Simulation summary

tetragonal VIrCoGe (P4mm); LDA; formation energy -0.18 eV/atom